Calculated properties

Within LDA, orthorhombic Al3In3P3Sb2As (space group Pmm2) (remark: doubtful: it includes the strain energy of another functional's geometry) is found to have an energy of mixing from InAlPAs and InAlPSb in the Pmm2 structure of 11.47 meV/atom.